First-principles data

crystal & symmetry & method & bulk elastic modulus [GPa] \\
\hline
Al₃P₂As & P4̄m2, no. 115 & GFN1-xTB (tight binding) & 69 \\
Ta3W4Ru & Pmm2 & PET-OMAD-S (machine-learned potential) & 256 \\